At the B3LYP-D4/C-PCM with 12 explicit outer waters level, Fe(C3H4N2)(H2O)5³⁺ (aq) (octahedral, sextet, ligand bound by 1 ring N, protonated at ring N; ligand, in any protonation state: imidazole) shows an average Fe–N(ring) bond length of 2.081 Å, an average Fe–OH₂ bond length of 2.045 Å, a number of solute–H···OH₂ hydrogen bonds to the outer waters of 10 and a number of H-bonds accepted by the solute from the outer waters of 1.